Calculated properties

Formula	Symmetry	Method	Highest longitudinal-optic (LO) polar mode frequency [1/cm]
Sn2GeF6	P-1, No. 2	r²SCAN	555